DFT results

At the ωB97X-D3(BJ) level, the vapor-phase ligand metathesis of TaI5 with SiCl4 giving TaClI4 and SiCl3I shows a Ta–I interatomic distance for the bond that reacts in the first reactant of 2.61 Å, a Mayer bond order (MBO) of the reactive Ta–I bond in the first reactant of 1.26, a Ta partial charge in the first reactant (Hirshfeld scheme) of 0.34 e, a Si–Cl bond length (reacting bond, second reactant) of 2.02 Å, a BO_Mayer(Si–Cl) of the reacting bond in reactant 2 of 1.25 and a Hirshfeld (stockholder) charge of silicon in the second reactant of 0.34 e.
According to TASK, Fe on Si's site near the interface of pseudomorphic Si0.75Ge0.25 on Si(001) (Si0.75Ge0.25 side of interface 1, depth 2.1 Å, 4 Si first neighbours) (remark: one site in one model; shallow levels aren't counted) has a most stable defect charge state with the Fermi energy at the valence-band maximum of Si0.75Ge0.25 of 0.00 e and a lowest-energy charge state with the Fermi level at the Si0.75Ge0.25 CBM of -1 e.
At the DD-PBE0 on HSE06 geometries level, Ti on Al's site next to Zr on Al's site in wurtzite AlN (P63mc) (charge -1, spin 1/2, about Cs symmetry, nucleus: Al with 4 N at 1.87 to 1.88 Å, 2.83 Å from the atom with the most spin, mean of 2 alike) (remark: the ground state is unsure) shows a ²⁷Al quadrupolar coupling constant of -3.22 MHz and an integrated spin magnetization in the atom's Voronoi volume of 0.044 electrons.
According to optB88-vdW on rev-vdW-DF2 geometries, an ordered monolayer of the amine C6H7N (R-NH2 → RNH2*, R = phenyl) on bare Rh(111) (4.6 molecules per nm², 2 per cell) (remark: not checked against measurements; not every molecule is bonded to the surface) has an average reaction energy per adsorbate (uncoated surface and gas as reference, negative = favourable) of -1.26 eV.
According to HSE06 on r2SCAN geometries, an In atom (bonded to 5 O at 2.06 to 2.20 Å) in amorphous-phase In2O3 (no defects, quench #7) (remark: such values missed their lab check, which had only other elements; a learned potential made the glass) has a quadrupole coupling constant C_Q of ¹¹⁵In of 192 MHz.
According to r2SCAN, a Ga atom (bonded to 4 O; to 5 O without the defect; 2.18 Å from the defect) at an O vacancy holding one H (charge +1; as H on metal; the missing O was bonded to 2 Ga and 2 Zn; nearest metals Ga at 1.7 Å, Ga at 2.2 Å, Zn at 2.5 Å, Zn at 2.5 Å and Zn at 2.9 Å) in a-GaZnO (Ga:Zn = 2:1) (remark: such values missed their lab check; a learned potential made the glass) has a C_Q(⁷¹Ga) of 31.0 MHz and a quadrupolar asymmetry parameter ηQ of 0.43.
According to r2SCAN+rVV10, cation-codoped polar orthorhombic Hf0.5Zr0.5O2 containing Al (12.5% of cation sites) and Mo (6.25% of cation sites) (stress-free, one Hf13Zr13Al4Mo2O64 SQS, monodomain, 1 = long axis, 3 = polarization direction with fluorite as the nonpolar reference) (remark: not checked against measurements) has a second-order elastic constant C11 of 244 GPa, a second-order elastic constant C22 of 346 GPa, a second-order elastic constant C33 of 362 GPa, a second-order elastic constant C23 of 115 GPa, a second-order elastic constant C13 of 66 GPa and a second-order elastic constant C12 of 96 GPa.
At the PBEsol on r2SCAN geometries level, the Te PKA in Sb2Te3 (tetradymite structure, 3 bonded Sb neighbours, 140-atom simulation cell, 0 K, lattice from r2SCAN+rVV10, PKA velocity along [-1 0.34 0.66 -0.45], misaligned 100° from the nearest bond direction, straight-line closest approach 1.7 Å to the Te atom 3.5 Å downstream, single MD trajectory after a 17.2 eV recoil) (remark: not checked against measurements) shows an E_stored (relaxed defect configuration) of 2.41 eV.